Si(111) surface with each topmost Si atom bonded to one H atom, etch step (*Si)3Si(OH) + HF(g) → (*Si)2SiF(OH) + *SiH (HF breaking the Si-Si back bond), supercell cross-section 1.15 nm²
functional: HSE06-D3(BJ)//r2SCAN+rVV10
remark: not checked against measurements
adsorption energy before reaction (negative if bound): -0.43 eV
reaction energy (from the separated reactants to the product): -0.35 eV

a free-standing (111) film of 5 cation layers cut from monoclinic (P21/c) Hf0.5Zr0.5O2, Hf and Zr in alternate planes, at -1.5% biaxial strain, bare
functional: r2SCAN+rVV10
remark: the same calculation in HSE06 missed its lab check; the k-mesh can miss a band edge
ionisation energy (from the bulk band edge, face with the higher vacuum level): 7.47 eV
ionisation energy (from the bulk band edge, face with the lower vacuum level): 7.43 eV

6.25 cat.% Y-doped tetragonal (P42/nmc) HfO₂ with charge-compensating vacancies on 1.56% of the oxygen sites and the dopants filling consecutive cation planes perpendicular to the c axis of the polar phase, fully relaxed Hf₃₀Y₂O₆₃ supercell
functional: r2SCAN+rVV10
density: 10.228 g/cm³

electron-induced loss of a singly charged oxygen cation from gas-phase Nb(O)H leaving neutral NbH and 2 free electrons
functional: CCSD(T)//ωB97X-D3(BJ)
remark: not checked against measurements; some of this molecule's thresholds have a large triples correction
thermochemical threshold energy at 0 K: 21.26 eV